At the PBEsol level, Ru2CeSi2 [I4/mmm, #139] (-2% biaxial strain in the (100) plane) shows a magnetic moment per atom of 0.00 μ_B/atom.